4H-silicon carbide, pair made of nitrogen incorporated on the carbon sublattice and fluorine incorporated on the carbon sublattice, 4H host, C1-symmetric defect of net charge -1
functional: DFT (r2SCAN)
smallest bond length r(F–Si) at the defect centre: 1.639 Å
⟨d(N–Si)⟩ over 2 Si neighbors of the defect N: 1.751 Å
total magnetic moment (spin contribution): 1 μ_B